Computed values

AgC<sub>4</sub>N<sub>3</sub> (Ima2), Au<sub>Ag</sub>, 1 in every 6 substituted by DD-r2SCANH => calculated widest DOS gap near the Fermi level E<sub>F</sub> 5.468 eV, calculated E<sub>LUMO</sub> − E<sub>HOMO</sub> 5.468 eV